## the gas-phase reaction Ti(SMe)4 → Ti(SMe)3 + SMe
PBE0-D3(BJ) results
remark: not checked against measurements
BDE_298: 282.7 kJ mol⁻¹
reaction entropy change at 298 K, 1 bar: 160 J/(mol K)